Computed values

HSE gives the Li(i)-C(Si) associate in α-quartz SiO2 (#154) (global-minimum configuration found for each charge state) (remark: not checked against measurements) a trap level Et − Ev (+1/0) of 5.50 eV, a pressure coefficient of ε(+1/0) − EV of 203 meV/GPa and a pressure coefficient of the (+1/0) transition level relative to the conduction band, as depth below the CBM of -98 meV/GPa.

rev-vdW-DF2 gives the band of the C-H stretch of CH2 bonded to Al and C (the higher in wavenumber of 2 such; one mode per cell) at the reacting site after the step O-H* + AlEt3 → O-AlEt2* + C2H6 on OH-covered monoclinic HfO2(-111) (2.3 terminal OH nm⁻², 2.3 bridging OH nm⁻²) (simulation cell of 1.3 nm²) (remark: the product may have lower forms) a bond length averaged over the stretching bonds of 1.109 angstrom.